Formula; Symmetry; Case; Theory; Remark; Result
FeCo9; No. 187; pressurized to 3 GPa; DFT-LDA; -; "electronic density of states near the Fermi level (within about 0.2 eV) 1.017 states/eV per atom; spin polarization P close to the Fermi level -45.72 %; max. atomic spin moment m_s 2.114 Bohr magnetons"
Co4Mn3Al; No. 229; -; DFT (PBE); -; "electronic density of states near the Fermi level (within about 0.2 eV) 0.565 states/eV per atom; spin polarization P close to the Fermi level 86.87 %; max. atomic spin moment m_s 2.625 Bohr magnetons"
Fe6GaBi; P-6m2; no spin; DFT (PBE); -; "electronic density of states near the Fermi level (within about 0.2 eV) 2.695 states/eV per atom; relative energy vs. the run started from ferromagnetic order 432.0 meV per Fe atom"
Ti6GaBSb; P-6; at 8 GPa; DFT (PBEsol); -; electronic density of states near the Fermi level (within about 0.2 eV) 0.641 states/eV per atom
VMnB4; No. 47; +2.4% (100) biaxial strain; DFT-LDA; -; "electronic density of states near the Fermi level (within about 0.2 eV) 0.483 states/eV per atom; spin polarization P close to the Fermi level 8.26 %; max. atomic spin moment m_s 1.582 Bohr magnetons"
FeNiSbI; No. 156; -; DFT (PBEsol); -; "electronic density of states near the Fermi level (within about 0.2 eV) 1.005 states/eV per atom; mean carrier speed at the Fermi energy 2.279 10⁵ m/s; spin polarization P close to the Fermi level -34.05 %; max. atomic spin moment m_s 1.076 Bohr magnetons"
Ga2AsSb; No. 115; -; LAK; -; electronic density of states near the Fermi level (within about 0.2 eV) 0.361 states/eV per atom
TaHfN2; No. 123; -; SCAN; doubtful; electronic density of states near the Fermi level (within about 0.2 eV) 0.349 states/eV per atom
TaMoSSe3; No. 156; +1% (0001) biaxial strain; PBE+D3(BJ); -; "electronic density of states near the Fermi level (within about 0.2 eV) 0.445 states/eV per atom; energy relative to the unstrained structure 2.493 meV atom⁻¹; average in-plane normal stress (+ tensile, − compressive) 2.185 GPa"
Cs2InBiCl6; P4/mmm; on the lattice of Cs2AuBiCl6; DFT (PBEsol); doubtful; electronic density of states near the Fermi level (within about 0.2 eV) 0.157 states/eV per atom
VPtTe4; No. 10; -1% (001) biaxial strain; DFT-LDA; -; "electronic density of states near the Fermi level (within about 0.2 eV) 0.636 states/eV per atom; spin polarization P close to the Fermi level 49.80 %; max. atomic spin moment m_s 1.570 Bohr magnetons"
TaNiSi2; Pmn21; -; rSCAN; -; electronic density of states near the Fermi level (within about 0.2 eV) 0.486 states/eV per atom
body-centered cubic V; -; +1% (110) biaxial strain; DFT (PBEsol); -; "electronic density of states near the Fermi level (within about 0.2 eV) 1.719 states/eV per atom; mean carrier speed at the Fermi energy 4.045 10⁵ m/s; energy relative to the unstrained structure 1.276 meV atom⁻¹; average in-plane normal stress (+ tensile, − compressive) 1.723 GPa"
AgLiSe; No. 123; at the lattice parameters of InLiSe; DFT (PBEsol); -; "electronic density of states near the Fermi level (within about 0.2 eV) 0.353 states/eV per atom; mean carrier speed at the Fermi energy 5.110 10⁵ m/s"
sudovikovite (PtSe2); -; -; rev-vdW-DF2; -; "electronic density of states near the Fermi level (within about 0.2 eV) 0.284 states/eV per atom; mean carrier speed at the Fermi energy 4.321 10⁵ m/s"
Cr2PBr2I; Pmm2; spins ferromagnetic; r2SCAN+rVV10; -; "electronic density of states near the Fermi level (within about 0.2 eV) 0.262 states/eV per atom; spin polarization P close to the Fermi level 100 %; max. atomic spin moment m_s 3.433 Bohr magnetons"